Simulation summary

[r2SCAN+rVV10] F-terminated α-Al₂O₃(0001) (10.2 F/nm²), top Al atom (originally bonded to 3 F and 3 O) carrying 1 Br (the surface has 1 F fewer), rebuilt surface, 1.37 nm² simulation cell (remark: the surface has many rebuilt forms, and lower ones may exist): outward shift of the Al atom = 0.02 Å, number of remaining Al–surface bonds = 5